Relaxed structures from a DFT study of these cases:
- N on O's site with added H near the interface of amorphous HfO2 on amorphous In2O3
- N on O's site near the interface of amorphous HfO2 on amorphous In2O3

They can include metastable forms and reference structures, such as a clean host or a free molecule. Learned potentials proposed many of the starting structures, and made any amorphous part.

A periodic cell (HHf40In52NO157, charge +5, net moment 1 μB), relaxed in r2SCAN:
251
Lattice="11 0 0 0 11 0 0 0 26.2338" pbc="T T T"
Hf 6.005 5.149 0.319
O 4.341 6.276 0.316
O 9.686 7.018 0.342
Hf 7.82 8.031 0.328
In 2.385 5.516 0.387
O 5.86 9.303 0.403
O 1.056 0.856 0.62
In 9.754 0.061 0.684
O 7.749 0.876 0.707
O 10.024 4.007 0.721
O 2.577 3.533 1.054
In 4.138 8.144 1.146
O 2.575 9.574 1.127
O 7.431 6.354 1.546
In 5.92 0.189 1.564
In 0.589 2.789 1.587
In 0.628 8.322 1.638
O 3.951 1.225 1.728
O 8.559 9.39 1.69
In 8.073 2.79 1.891
O 2.275 6.973 1.946
In 9.719 5.574 2.093
O 9.813 1.58 2.228
O 5.511 4.496 2.183
In 2.248 0.192 2.468
O 6.41 1.922 2.807
In 4.162 3.053 2.824
O 0.595 4.508 2.941
O 4.927 7.552 3.029
O 10.781 7.062 3.134
O 0.581 10.017 3.076
O 8.391 4.364 3.305
O 1.361 1.842 3.446
In 6.418 6.036 3.358
O 5.989 10.169 3.547
In 8.001 9.316 3.681
In 1.918 6.11 3.754
In 10.373 0.885 4.093
O 3.151 4.431 4.335
O 7.764 7.352 4.372
In 4.469 8.84 4.572
In 6.334 1.007 4.696
O 4.418 2.14 4.709
O 3.027 10.464 4.664
In 1.15 3.508 4.808
O 9.78 9.049 4.817
O 8.351 0.188 4.871
O 2.573 7.719 5.05
In 10.09 7.057 5.133
In 1.149 9.442 5.06
O 10.228 2.696 5.257
O 6.304 5.149 5.272
In 8.414 3.767 5.394
O 0.749 5.636 5.622
In 4.71 3.987 5.84
O 0.185 0.162 5.874
O 6.862 2.585 6.051
In 3.358 0.987 6.174
O 9.011 5.642 6.178
O 5.351 8.006 6.268
In 7.132 6.774 6.363
O 5.383 0.127 6.458
O 1.791 2.454 6.611
In 9.273 10.09 6.556
O 0.401 8.362 6.703
H 4.588 6.586 6.814
In 2.064 6.82 6.988
O 4.158 5.783 7.234
O 7.932 8.575 7.297
In 10.912 1.762 7.377
O 4.291 2.646 7.445
O 9.36 3.223 7.708
In 10.379 5.069 7.726
In 5.919 9.451 7.742
In 6.21 1.676 7.826
O 1.47 5.013 8.174
O 10.074 0.031 8.263
O 3.018 10.95 8.25
O 7.325 5.681 8.407
In 2.693 3.387 8.585
O 7.07 0.006 8.726
O 10.191 6.912 8.684
N 3.96 10.061 8.704
In 0.239 8.931 8.826
O 1.933 7.67 8.874
In 8.197 7.51 9.219
O 5.823 7.881 9.181
O 6.411 3.037 9.331
In 5.403 5.693 9.254
O 1.172 2.123 9.378
In 8.337 3.811 9.571
O 9.425 9.124 9.926
In 8.726 0.112 10.016
O 3.977 4.341 10.001
O 10.281 4.583 9.969
In 0.985 6.106 9.984
O 3.994 10.085 10.038
In 2.27 0.524 10.305
O 0.992 9.993 10.599
O 9.203 2.041 10.678
In 5.31 2.846 11.134
In 0.142 2.993 11.121
In 5.046 8.24 11.1
O 7.661 7.58 11.235
O 3.464 1.809 11.322
O 3.107 7.384 11.324
O 5.449 6.141 11.394
O 7.398 4.304 11.458
O 0.174 7.199 11.545
O 1.544 4.759 11.586
O 6.545 1.412 12.037
In 3.536 5.465 12.025
In 9.409 8.404 11.982
In 1.658 8.639 12.06
O 8.584 10.445 12.13
In 8.169 2.717 12.537
In 7.321 6.066 12.607
O 0.833 1.665 12.739
O 10.088 3.751 12.904
O 4.48 3.749 12.99
In 10.938 5.616 12.991
O 5.561 8.961 12.988
In 6.708 10.66 13.134
In 2.805 2.441 13.24
O 10.977 9.102 13.363
O 9.228 6.845 13.471
O 2.969 9.169 13.563
In 9.985 10.876 13.689
O 9.106 1.675 14.088
O 3.829 6.121 14.122
O 1.505 3.951 14.238
O 7.029 3.439 14.27
O 6.491 6.069 14.498
O 3.558 1.084 14.625
Hf 10.992 2.677 14.623
Hf 4.38 8.177 14.725
O 8.72 9.375 14.713
O 0.646 6.447 14.769
Hf 5.313 4.361 14.862
In 2.109 10.529 14.854
O 6.754 0.433 15.102
O 0.344 0.592 15.171
Hf 10.327 8.032 15.231
Hf 2.323 5.545 15.527
Hf 7.838 2.263 15.744
O 9.567 3.674 15.708
O 6.123 8.487 15.68
O 1.105 8.875 15.722
O 3.504 3.881 15.88
O 3.765 9.799 16.07
Hf 4.821 0.67 16.244
O 9.103 6.553 16.287
O 3.269 7.238 16.293
O 5.813 2.623 16.384
Hf 7.046 6.878 16.409
Hf 7.964 10.072 16.486
O 9.03 0.823 16.613
O 0.804 2.482 16.614
O 5.64 5.379 16.696
O 9.934 9.342 16.938
Hf 10.998 0.808 17.444
Hf 9.3 4.781 17.357
O 1.69 5.09 17.387
Hf 2.184 8.563 17.387
O 6.171 10.742 17.475
O 7.977 3.255 17.589
O 3.565 1.207 17.668
Hf 2.476 3.145 17.679
O 7.668 8.392 17.714
O 1.426 10.443 17.887
Hf 6.161 4.016 18.046
O 0.599 7.498 18.133
O 7.543 5.662 18.253
O 4.302 3.509 18.564
O 10.547 4.476 18.829
Hf 9.874 8.627 18.853
O 8.429 10.35 18.859
O 1.41 1.692 18.974
O 9.988 1.568 19.085
Hf 6.51 9.685 19.14
O 3.111 9.064 19.188
Hf 2.848 0.157 19.398
Hf 1.165 5.831 19.378
O 5.78 7.857 19.386
O 3.099 6.273 19.58
O 2.056 3.897 19.667
O 8.994 7.196 19.91
O 4.914 10.735 19.928
O 6.091 4.423 20.128
Hf 0.159 2.932 20.169
Hf 7.086 6.391 20.226
O 10.469 9.892 20.286
Hf 8.902 0.554 20.483
Hf 4.041 3.663 20.542
Hf 3.981 7.682 20.497
O 7.186 1.772 20.664
O 0.459 7.398 20.664
O 3.618 1.696 20.837
O 7.156 10.202 21.113
O 1.895 10.734 21.234
O 0.229 4.875 21.25
O 8.386 5.097 21.275
O 9.543 2.443 21.436
O 5.436 6.633 21.475
Hf 5.605 0.745 21.552
Hf 0.807 9.075 21.749
Hf 9.863 6.49 21.832
Hf 7.425 3.473 21.872
O 1.047 2.414 22.015
O 3.152 4.689 22.003
O 7.774 7.539 22.043
O 2.741 8.089 22.044
O 5.354 2.833 22.199
O 9.331 0.057 22.435
O 10 8.446 22.673
Hf 2.513 1.065 22.799
O 4.268 10.884 22.78
Hf 8.072 9.466 22.929
Hf 1.315 4.377 23.027
O 0.694 6.425 23.248
Hf 10.268 1.7 23.324
O 6.454 4.774 23.275
Hf 6.371 6.818 23.383
O 6.795 0.322 23.555
O 8.272 2.869 23.64
Hf 4.426 4.353 23.627
O 6.172 8.849 23.673
O 2.96 2.793 23.82
O 4.451 6.444 23.804
O 0.864 0.509 23.853
O 9.277 6.134 23.892
O 1.126 8.948 23.878
Hf 2.593 7.296 23.968
O 10.874 3.526 24.146
O 2.517 5.173 24.528
Hf 5.026 10.258 24.592
Hf 10.502 7.69 24.719
O 3.183 0.435 24.892
O 8.633 8.839 24.864
O 3.482 8.885 25
O 9.367 1.062 25.064
Hf 7.392 1.628 25.066
In 9.185 4.43 25.055
O 6.847 6.609 25.374
Hf 1.712 10.197 25.442
O 4.897 3.771 25.508
O 5.506 0.966 25.715
O 1.302 7.188 25.744
In 3.578 2.165 25.953
O 7.48 3.581 26.162
O 10.909 9.44 26.228

A periodic cell (HHf40In52NO157, charge +5, net moment 1 μB), relaxed in r2SCAN:
251
Lattice="11 0 0 0 11 0 0 0 26.2338" pbc="T T T"
O 10.858 9.354 0.003
O 9.528 6.801 0.139
Hf 7.752 7.971 0.237
Hf 5.93 5.131 0.303
O 4.251 6.252 0.303
In 2.294 5.492 0.443
O 5.817 9.302 0.362
In 9.699 0.016 0.638
O 0.984 0.758 0.617
O 7.706 0.854 0.661
O 9.908 3.839 0.666
O 2.526 3.483 0.997
In 4.122 8.124 1.134
O 2.541 9.561 1.153
In 5.85 0.245 1.506
In 0.55 2.712 1.517
O 7.31 6.383 1.51
O 8.518 9.318 1.601
O 3.9 1.221 1.721
In 0.669 8.384 1.702
In 8.09 2.779 1.849
In 9.751 5.506 1.93
O 2.247 6.98 2.027
O 9.776 1.5 2.219
O 5.454 4.47 2.165
In 2.226 0.134 2.54
O 0.606 4.553 2.732
O 6.46 1.901 2.808
In 4.119 3.035 2.827
O 10.486 7.173 2.919
O 5.021 7.574 2.998
O 8.365 4.438 3.257
In 6.438 5.954 3.347
O 0.533 9.942 3.257
O 1.315 1.823 3.39
In 7.71 9.263 3.466
O 5.839 10.239 3.479
In 1.918 6.123 3.851
In 10.37 0.76 4.068
O 3.063 4.389 4.303
O 7.683 7.454 4.43
In 4.401 8.868 4.477
O 3.013 10.511 4.592
In 6.354 0.985 4.697
O 4.492 2.195 4.723
In 1.045 3.474 4.695
O 8.402 10.802 4.723
In 9.782 6.935 4.811
O 2.623 7.677 5.101
O 10.14 2.631 5.179
O 6.271 5.067 5.253
O 0.457 5.513 5.323
In 1.247 9.395 5.347
In 8.372 3.788 5.369
O 0.082 0.119 5.928
In 4.533 4.075 5.874
O 10.43 8.487 5.935
In 3.36 1.021 6.115
O 7.132 2.33 6.089
O 8.82 5.69 6.15
O 5.178 8.128 6.281
O 5.351 0.114 6.493
O 1.754 2.417 6.532
In 6.893 6.731 6.45
In 9.214 10.054 6.583
In 10.821 1.849 7.307
In 10.618 5.271 7.264
In 3.301 7.428 7.279
O 7.782 8.579 7.339
O 2.021 9.22 7.318
O 4.281 2.582 7.426
O 4.284 5.548 7.378
O 9.55 3.518 7.724
In 5.884 9.494 7.822
In 6.216 1.688 7.851
O 9.475 0.465 8.071
O 1.425 4.888 8.182
O 7.375 5.818 8.463
O 10.482 6.984 8.503
In 2.711 3.37 8.568
O 3.308 0.299 8.768
In 0.62 8.881 8.841
O 6.774 0.017 9.021
O 5.204 7.82 8.992
In 8.51 7.521 9.063
N 4.105 10.415 9.148
O 6.425 3.202 9.24
In 5.426 5.539 9.219
O 2.217 7.365 9.16
O 1.157 2.147 9.441
In 8.4 3.926 9.495
O 9.653 9.231 9.748
In 0.842 5.894 9.918
In 8.646 0.164 9.991
H 2.79 7.497 10.018
O 3.962 4.257 10.094
O 10.101 4.782 10.381
O 4.061 10.139 10.362
O 1.215 9.897 10.617
In 2.07 0.713 10.735
O 9.188 2.095 10.65
O 7.631 7.694 10.987
In 5.382 2.874 11.134
In 0.091 3.03 11.115
In 5.272 8.201 11.061
O 5.495 6.115 11.342
O 7.364 4.286 11.447
O 0.234 7.241 11.438
O 3.249 7.478 11.369
O 3.637 1.737 11.489
O 1.553 4.773 11.631
In 9.452 8.427 11.832
O 6.613 1.423 12.024
In 3.556 5.468 11.981
O 8.595 10.406 12.077
In 1.697 8.579 12.176
O 0.976 1.59 12.533
In 8.206 2.75 12.529
In 7.317 6.103 12.501
In 10.866 5.62 12.86
O 10.134 3.696 12.98
O 4.54 3.8 13.004
O 5.639 8.918 12.988
In 6.695 10.675 13.104
In 2.888 2.479 13.305
O 9.166 6.848 13.275
O 10.951 9.059 13.348
O 3.018 9.191 13.615
In 9.929 10.814 13.712
O 9.105 1.641 14.068
O 3.792 6.146 14.072
O 7.077 3.466 14.294
O 1.532 3.86 14.259
O 6.466 6.123 14.434
Hf 10.986 2.648 14.643
O 3.574 1.078 14.673
O 0.619 6.414 14.659
Hf 4.415 8.145 14.717
O 8.719 9.319 14.724
Hf 5.346 4.387 14.836
In 2.138 10.529 14.914
O 6.763 0.411 15.093
O 0.354 0.573 15.097
Hf 10.354 8.019 15.219
Hf 2.304 5.529 15.475
Hf 7.835 2.236 15.737
O 9.596 3.626 15.729
O 6.137 8.497 15.705
O 1.124 8.831 15.701
O 3.529 3.906 15.859
O 3.781 9.77 16.114
O 9.118 6.523 16.222
Hf 4.835 0.654 16.266
O 3.277 7.202 16.272
O 5.818 2.6 16.379
Hf 7.069 6.873 16.372
Hf 7.967 10.047 16.491
O 9.045 0.798 16.589
O 0.816 2.419 16.614
O 5.668 5.386 16.668
O 9.961 9.346 16.929
Hf 9.298 4.764 17.347
O 1.653 5.062 17.334
Hf 2.214 8.53 17.381
Hf 10.991 0.769 17.452
O 6.196 10.736 17.483
O 7.976 3.237 17.578
O 3.573 1.202 17.678
Hf 2.475 3.134 17.654
O 7.698 8.36 17.71
O 1.455 10.426 17.836
Hf 6.157 4.005 18.018
O 0.596 7.475 18.098
O 7.553 5.65 18.222
O 4.294 3.514 18.539
O 10.535 4.454 18.816
Hf 9.88 8.607 18.838
O 8.429 10.328 18.844
O 1.4 1.66 18.974
O 9.979 1.55 19.068
Hf 6.503 9.665 19.14
O 3.087 9.042 19.195
Hf 1.152 5.812 19.348
Hf 2.84 0.139 19.391
O 5.758 7.844 19.366
O 3.081 6.267 19.533
O 2.045 3.879 19.629
O 8.994 7.168 19.878
O 4.902 10.71 19.917
O 6.087 4.4 20.095
Hf 0.152 2.91 20.156
Hf 7.075 6.377 20.185
O 10.476 9.877 20.259
Hf 8.883 0.543 20.465
Hf 4.03 3.639 20.522
Hf 3.956 7.655 20.492
O 7.164 1.751 20.638
O 0.458 7.379 20.63
O 3.598 1.675 20.818
O 7.143 10.193 21.09
O 0.223 4.857 21.227
O 8.365 5.078 21.227
O 1.88 10.708 21.229
O 9.521 2.43 21.409
O 5.409 6.583 21.433
Hf 5.583 0.729 21.546
Hf 0.797 9.044 21.738
Hf 7.402 3.459 21.834
Hf 9.845 6.461 21.784
O 1.02 2.39 22.004
O 3.122 4.66 21.973
O 7.73 7.543 21.977
O 2.721 8.051 22.048
O 5.332 2.812 22.17
O 9.312 0.039 22.408
O 9.979 8.42 22.63
Hf 2.479 1.036 22.791
O 4.237 10.865 22.767
Hf 8.052 9.446 22.895
Hf 1.29 4.357 23.023
O 6.423 4.752 23.23
O 0.66 6.402 23.244
Hf 10.233 1.693 23.305
Hf 6.343 6.793 23.323
O 6.762 0.306 23.525
O 8.243 2.853 23.605
Hf 4.393 4.342 23.603
O 6.145 8.827 23.648
O 0.826 0.49 23.85
O 2.93 2.772 23.795
O 9.208 6.108 23.782
O 4.42 6.428 23.767
O 1.095 8.919 23.876
Hf 2.564 7.262 23.989
O 10.826 3.526 24.125
O 2.486 5.153 24.526
Hf 4.989 10.225 24.578
Hf 10.463 7.64 24.682
O 8.616 8.812 24.812
O 3.138 0.401 24.884
O 9.326 1.033 25.028
Hf 7.355 1.623 25.029
In 9.11 4.45 25.012
O 3.442 8.859 25.019
O 6.762 6.569 25.318
Hf 1.656 10.178 25.438
O 4.854 3.758 25.474
O 5.458 0.966 25.669
O 1.247 7.139 25.765
In 3.545 2.151 25.918
O 7.406 3.578 26.122

A periodic cell (HHf40In52NO157, charge +6), relaxed in r2SCAN:
251
Lattice="11 0 0 0 11 0 0 0 26.2338" pbc="T T T"
Hf 6.006 5.14 0.31
O 4.344 6.267 0.321
O 9.649 6.99 0.277
Hf 7.808 8.038 0.309
In 2.385 5.514 0.382
O 5.86 9.294 0.413
O 1.055 0.855 0.614
In 9.757 0.056 0.679
O 7.752 0.862 0.702
O 10.046 3.99 0.678
O 2.584 3.532 1.059
In 4.143 8.136 1.148
O 2.576 9.568 1.121
O 7.433 6.351 1.545
In 5.924 0.181 1.57
In 0.59 2.788 1.58
In 0.656 8.328 1.605
O 3.954 1.22 1.728
O 8.568 9.372 1.692
In 8.066 2.777 1.89
O 2.288 6.97 1.948
In 9.678 5.565 1.99
O 9.814 1.585 2.221
O 5.515 4.472 2.178
In 2.236 0.191 2.448
O 6.441 1.885 2.828
In 4.133 3.058 2.808
O 0.581 4.506 2.944
O 10.748 7.041 3.016
O 4.917 7.532 3.042
O 0.563 10.02 3.057
O 8.388 4.375 3.295
In 6.41 6.017 3.348
O 1.368 1.842 3.448
O 5.992 10.147 3.565
In 1.902 6.11 3.746
In 8.035 9.314 3.684
In 10.359 0.892 4.086
O 3.118 4.432 4.346
O 7.755 7.346 4.37
In 4.458 8.839 4.566
O 3.016 10.464 4.645
In 6.35 0.967 4.711
O 4.445 2.161 4.686
In 1.114 3.512 4.794
O 9.855 8.939 4.839
O 8.379 0.106 4.882
In 9.957 6.916 4.932
O 2.537 7.722 5.05
In 1.125 9.435 5.042
O 10.198 2.703 5.252
O 6.297 5.132 5.272
In 8.372 3.751 5.384
O 0.675 5.701 5.607
In 4.673 4.007 5.832
O 0.175 0.181 5.858
In 3.324 1.033 6.076
O 6.876 2.522 6.064
O 8.951 5.624 6.17
O 5.328 8.018 6.28
In 7.101 6.776 6.376
O 5.308 0.115 6.495
O 1.762 2.449 6.593
In 9.395 9.99 6.581
H 4.553 6.591 6.799
O 0.51 8.594 6.854
In 2.001 6.877 6.994
O 4.139 5.781 7.219
O 7.915 8.589 7.309
In 10.864 1.774 7.363
O 4.253 2.633 7.418
O 9.348 3.262 7.7
In 10.36 5.105 7.682
In 5.923 9.456 7.748
In 6.166 1.679 7.839
O 1.441 5.013 8.132
O 9.979 0.096 8.269
O 7.3 5.728 8.406
O 3.026 0 8.454
In 2.667 3.384 8.569
O 10.199 6.947 8.651
O 6.919 0.014 8.85
O 1.983 7.632 8.924
In 0.287 8.938 8.919
N 3.922 10.236 8.918
In 5.354 5.705 9.213
In 8.211 7.524 9.217
O 5.756 7.908 9.183
O 6.376 3.11 9.283
O 1.14 2.153 9.371
In 8.318 3.827 9.54
O 9.422 9.142 9.946
In 8.67 0.122 10.027
O 3.933 4.358 9.981
O 10.239 4.645 9.967
In 0.971 6.09 9.963
O 3.918 10.105 10.148
In 2.031 0.684 10.656
O 9.185 2.058 10.651
O 1.032 9.947 10.65
In 5.349 2.908 11.124
In 0.102 3.062 11.078
O 7.608 7.607 11.237
In 5.203 8.162 11.18
O 3.583 1.786 11.332
O 5.482 6.059 11.375
O 3.207 7.431 11.381
O 7.423 4.281 11.45
O 0.182 7.212 11.526
O 1.54 4.79 11.584
O 6.563 1.432 12.01
In 3.539 5.478 12.019
In 9.398 8.401 11.99
In 1.683 8.59 12.12
O 8.561 10.438 12.159
O 1.002 1.617 12.458
In 8.194 2.701 12.529
In 7.347 6.026 12.607
O 10.13 3.72 12.906
O 4.513 3.778 12.985
In 10.945 5.615 12.975
O 5.585 8.97 13.044
In 6.665 10.706 13.129
In 2.868 2.454 13.246
O 9.22 6.798 13.425
O 10.957 9.068 13.387
O 2.985 9.172 13.599
In 9.917 10.814 13.768
O 9.13 1.673 14.079
O 3.839 6.119 14.126
O 1.524 3.898 14.225
O 7.06 3.458 14.268
O 6.498 6.091 14.494
O 3.595 1.078 14.622
Hf 10.985 2.683 14.652
O 0.661 6.431 14.75
Hf 4.393 8.169 14.754
O 8.718 9.305 14.762
Hf 5.329 4.375 14.864
In 2.139 10.534 14.885
O 6.778 0.435 15.106
O 0.381 0.617 15.071
Hf 10.363 8.021 15.266
Hf 2.336 5.535 15.527
Hf 7.842 2.266 15.739
O 9.595 3.677 15.713
O 6.121 8.486 15.732
O 1.127 8.872 15.73
O 3.519 3.88 15.871
O 3.782 9.796 16.097
Hf 4.836 0.67 16.259
O 9.131 6.549 16.289
O 3.271 7.223 16.303
O 5.825 2.625 16.376
Hf 7.068 6.881 16.411
Hf 7.977 10.075 16.514
O 9.06 0.828 16.582
O 0.808 2.446 16.617
O 5.657 5.384 16.694
O 9.979 9.398 16.958
Hf 9.309 4.782 17.371
O 1.681 5.072 17.375
Hf 2.201 8.553 17.407
Hf 10.998 0.785 17.466
O 6.189 10.747 17.483
O 7.987 3.251 17.58
O 3.578 1.214 17.67
Hf 2.48 3.134 17.683
O 7.718 8.386 17.727
O 1.463 10.447 17.872
Hf 6.169 4.016 18.044
O 0.595 7.491 18.118
O 7.557 5.659 18.25
O 4.306 3.518 18.556
O 10.553 4.468 18.833
Hf 9.875 8.624 18.853
O 8.428 10.363 18.852
O 1.417 1.684 18.978
O 9.996 1.562 19.082
O 3.117 9.062 19.202
Hf 6.512 9.685 19.152
Hf 2.86 0.155 19.403
Hf 1.168 5.827 19.375
O 5.788 7.854 19.38
O 3.1 6.278 19.556
O 2.062 3.893 19.661
O 9.004 7.185 19.909
O 4.921 10.739 19.926
O 6.098 4.419 20.121
Hf 0.167 2.926 20.173
Hf 7.093 6.389 20.224
O 10.474 9.893 20.275
Hf 8.901 0.558 20.484
Hf 4.048 3.663 20.538
Hf 3.986 7.67 20.498
O 7.188 1.773 20.66
O 0.468 7.397 20.652
O 3.624 1.696 20.835
O 7.16 10.205 21.109
O 0.238 4.874 21.244
O 1.899 10.732 21.231
O 8.389 5.092 21.268
O 9.548 2.439 21.431
O 5.439 6.619 21.469
Hf 5.608 0.75 21.555
Hf 0.812 9.072 21.742
Hf 9.867 6.485 21.82
Hf 7.427 3.472 21.869
O 1.054 2.412 22.011
O 3.157 4.69 21.996
O 7.768 7.544 22.028
O 2.745 8.079 22.04
O 5.356 2.836 22.195
O 9.334 0.053 22.431
O 10.001 8.444 22.66
Hf 2.517 1.066 22.795
O 4.268 10.881 22.774
Hf 8.073 9.464 22.921
Hf 1.32 4.375 23.024
O 0.692 6.421 23.249
Hf 10.27 1.695 23.322
O 6.459 4.771 23.277
Hf 6.376 6.815 23.376
O 6.792 0.325 23.547
O 8.272 2.864 23.636
Hf 4.43 4.354 23.622
O 6.174 8.846 23.672
O 0.868 0.505 23.849
O 2.962 2.794 23.818
O 4.455 6.443 23.801
O 9.263 6.134 23.863
O 1.13 8.944 23.867
Hf 2.596 7.294 23.964
O 10.873 3.525 24.131
O 2.52 5.174 24.526
Hf 5.025 10.256 24.584
Hf 10.495 7.686 24.701
O 3.184 0.434 24.887
O 8.63 8.847 24.854
In 9.179 4.428 25.024
O 3.482 8.884 24.996
O 9.369 1.058 25.059
Hf 7.394 1.621 25.063
O 6.84 6.606 25.371
Hf 1.71 10.195 25.424
O 4.901 3.765 25.502
O 5.51 0.956 25.717
O 1.294 7.188 25.749
In 3.586 2.16 25.948
O 7.487 3.578 26.164
O 10.905 9.437 26.21

A periodic cell (HHf40In52NO157, charge +4), relaxed in r2SCAN:
251
Lattice="11 0 0 0 11 0 0 0 26.2338" pbc="T T T"
Hf 5.999 5.155 0.309
O 4.332 6.277 0.29
O 9.658 6.991 0.294
Hf 7.815 8.026 0.318
In 2.37 5.516 0.385
O 5.846 9.301 0.374
O 1.05 0.843 0.595
In 9.754 0.059 0.681
O 7.74 0.866 0.69
O 10.052 4.017 0.683
O 2.574 3.531 1.024
O 2.572 9.575 1.105
In 4.138 8.135 1.165
O 7.391 6.378 1.522
In 5.913 0.186 1.562
In 0.592 2.785 1.571
In 0.636 8.345 1.638
O 3.949 1.228 1.702
O 8.557 9.384 1.664
In 8.056 2.792 1.892
O 2.279 6.982 1.932
In 9.744 5.562 2.073
O 9.807 1.597 2.198
O 5.522 4.489 2.162
In 2.256 0.191 2.469
O 6.41 1.909 2.803
In 4.155 3.061 2.807
O 0.601 4.52 2.912
O 4.927 7.531 3.033
O 0.552 10.043 3.04
O 10.775 7.072 3.094
O 8.379 4.389 3.276
O 1.355 1.852 3.434
In 6.431 6.023 3.354
O 5.98 10.165 3.538
In 1.933 6.119 3.749
In 8 9.319 3.665
In 10.355 0.897 4.076
O 3.146 4.429 4.316
O 7.759 7.359 4.365
In 4.464 8.839 4.566
O 3.01 10.472 4.589
In 6.327 0.991 4.705
O 4.437 2.15 4.683
In 1.117 3.527 4.797
O 9.792 9.045 4.792
O 8.342 0.178 4.852
O 2.566 7.734 5.04
In 1.129 9.446 5.031
In 10.075 7.047 5.093
O 10.194 2.706 5.236
O 6.319 5.132 5.271
In 8.379 3.776 5.385
O 0.735 5.647 5.608
In 4.69 4.003 5.833
O 0.175 0.17 5.864
In 3.312 1.026 6.073
O 6.859 2.552 6.063
O 8.991 5.654 6.169
O 5.329 8.009 6.284
In 7.124 6.785 6.359
O 5.291 0.105 6.5
In 9.282 10.081 6.534
O 1.761 2.46 6.605
O 0.401 8.389 6.706
H 4.581 6.601 6.824
In 2.053 6.848 6.985
O 4.151 5.791 7.239
O 7.916 8.597 7.309
In 10.872 1.769 7.364
O 4.258 2.634 7.427
O 9.351 3.249 7.71
In 10.375 5.094 7.692
In 5.916 9.451 7.749
In 6.169 1.688 7.837
O 1.46 5.036 8.171
O 10.041 0.034 8.271
O 7.327 5.693 8.428
In 2.663 3.381 8.562
O 3.068 10.987 8.587
O 10.183 6.938 8.686
O 6.944 0.018 8.834
In 0.216 8.956 8.818
O 1.935 7.71 8.884
N 3.959 10.212 9.024
In 5.374 5.656 9.217
In 8.182 7.518 9.223
O 5.791 7.885 9.184
O 6.372 3.1 9.317
O 1.141 2.152 9.4
In 8.316 3.845 9.539
O 9.397 9.131 9.949
In 8.686 0.121 10.014
O 3.932 4.328 10.014
O 10.248 4.645 9.983
In 0.965 6.132 9.959
O 3.964 10.056 10.257
O 0.984 9.947 10.636
In 2.006 0.669 10.663
O 9.189 2.052 10.666
In 5.317 2.868 11.127
In 0.102 3.069 11.087
In 5.217 8.147 11.177
O 7.599 7.621 11.27
O 3.56 1.741 11.391
O 5.488 6.046 11.392
O 3.207 7.414 11.36
O 7.456 4.296 11.47
O 0.185 7.213 11.549
O 1.534 4.801 11.598
O 6.546 1.428 12.048
In 3.54 5.462 12.005
In 9.411 8.406 11.978
In 1.695 8.604 12.073
O 8.566 10.441 12.163
O 0.96 1.619 12.532
In 8.19 2.695 12.525
In 7.359 6.031 12.618
O 10.126 3.725 12.928
O 4.508 3.764 13.005
In 10.95 5.617 12.976
O 5.577 8.954 13.065
In 6.675 10.682 13.131
In 2.857 2.45 13.268
O 10.971 9.076 13.392
O 9.236 6.821 13.45
O 2.974 9.148 13.598
In 9.933 10.823 13.744
O 9.121 1.669 14.086
O 3.846 6.112 14.133
O 1.526 3.9 14.244
O 7.061 3.462 14.281
O 6.505 6.09 14.509
O 3.576 1.069 14.645
Hf 10.988 2.672 14.637
Hf 4.394 8.161 14.746
O 0.656 6.422 14.769
O 8.714 9.319 14.761
Hf 5.329 4.377 14.861
In 2.125 10.516 14.87
O 6.771 0.43 15.115
O 0.368 0.601 15.104
Hf 10.356 8.017 15.246
Hf 2.336 5.531 15.527
Hf 7.839 2.261 15.739
O 9.6 3.666 15.719
O 6.113 8.48 15.749
O 1.122 8.861 15.733
O 3.522 3.876 15.881
O 3.773 9.787 16.096
Hf 4.832 0.658 16.259
O 9.127 6.547 16.292
O 3.269 7.216 16.309
O 5.822 2.616 16.384
Hf 7.063 6.878 16.42
Hf 7.979 10.074 16.513
O 9.052 0.827 16.594
O 0.815 2.445 16.616
O 5.65 5.382 16.703
O 9.979 9.397 16.954
Hf 9.31 4.778 17.363
O 1.683 5.067 17.377
Hf 2.2 8.548 17.402
Hf 0.002 0.78 17.454
O 6.184 10.736 17.488
O 7.986 3.25 17.581
O 3.584 1.207 17.68
Hf 2.482 3.132 17.68
O 7.729 8.384 17.73
O 1.46 10.442 17.876
Hf 6.168 4.011 18.044
O 0.593 7.487 18.12
O 7.557 5.654 18.252
O 4.309 3.51 18.559
O 10.553 4.464 18.826
Hf 9.875 8.622 18.847
O 8.428 10.364 18.85
O 1.42 1.681 18.977
O 10 1.559 19.078
O 3.12 9.063 19.194
Hf 6.515 9.679 19.153
Hf 2.862 0.151 19.404
Hf 1.166 5.824 19.375
O 5.789 7.848 19.363
O 3.093 6.289 19.544
O 2.066 3.892 19.658
O 9.002 7.186 19.905
O 4.924 10.722 19.938
O 6.098 4.415 20.121
Hf 0.171 2.922 20.169
Hf 7.095 6.385 20.225
O 10.473 9.889 20.27
Hf 8.905 0.556 20.48
Hf 4.053 3.646 20.541
Hf 3.986 7.674 20.491
O 0.466 7.394 20.649
O 7.189 1.768 20.653
O 3.625 1.686 20.832
O 7.169 10.199 21.104
O 0.24 4.871 21.234
O 1.895 10.729 21.227
O 8.397 5.086 21.257
O 9.548 2.438 21.424
O 5.438 6.629 21.454
Hf 5.618 0.737 21.569
Hf 0.813 9.069 21.743
Hf 9.87 6.483 21.824
Hf 7.431 3.469 21.866
O 1.056 2.411 22.002
O 3.161 4.689 21.98
O 7.773 7.534 22.025
O 2.742 8.082 22.03
O 5.359 2.823 22.193
O 9.338 0.053 22.424
O 10.001 8.443 22.653
Hf 2.515 1.059 22.799
O 4.265 10.876 22.77
Hf 8.079 9.464 22.924
Hf 1.324 4.374 23.019
O 6.451 4.778 23.241
O 0.696 6.421 23.229
Hf 10.265 1.699 23.323
Hf 6.371 6.822 23.373
O 6.796 0.33 23.53
O 8.273 2.871 23.629
Hf 4.428 4.357 23.618
O 6.167 8.854 23.644
O 0.861 0.512 23.842
O 2.96 2.797 23.799
O 4.45 6.447 23.781
O 9.276 6.131 23.861
O 1.125 8.95 23.861
Hf 2.591 7.296 23.965
O 10.871 3.532 24.121
O 2.522 5.173 24.513
Hf 5.021 10.246 24.594
Hf 10.498 7.689 24.71
O 8.626 8.836 24.838
O 3.179 0.436 24.873
O 9.363 1.057 25.05
In 9.186 4.443 25.048
O 3.477 8.887 24.977
Hf 7.386 1.633 25.064
O 6.849 6.601 25.344
Hf 1.706 10.201 25.44
O 4.907 3.767 25.484
O 5.504 0.964 25.691
O 1.296 7.181 25.723
In 3.585 2.162 25.944
O 7.483 3.582 26.148
O 10.898 9.426 26.202
